MnBe₂ in P6₃/mmc, (0001) biaxial strain, ε = -0.8% by PBEsol -> lattice constant a 4.093 Å, lattice constant c 6.741 Å, density 4.955 g/cm³, mean distance to the nearest neighbour 2.144 Å, shortest distance from Mn to its first shell of neighbours 2.390 Å, longest distance from Mn to its first shell of neighbours 2.558 Å; vs lab value: unstrained MnBe2 (MgZn2 type, P63/mmc): a = 4.231, c = 6.909 Å; unstrained MnBe2 (P63/mmc): density 4.494 g/cm³ (X-ray density)